{"compound": "Ta2Ac3N5S2", "space_group": "I4/mmm, tetragonal", "method": "DFT-r2SCAN", "E_form [eV/atom]": -1.87}
{"compound": "Cr3MgTl2F12", "space_group": "R-3m, rhombohedral", "method": "r2SCAN+U", "E_form [eV/atom]": -2.90}
{"compound": "CoCeCsS3", "space_group": "Cmcm, orthorhombic", "method": "r2SCAN+rVV10", "E_form [eV/atom]": -1.59}
{"compound": "Cs3Sr2PbBr9", "space_group": "P-3m1", "method": "r2SCAN+rVV10", "E_form [eV/atom]": -1.98}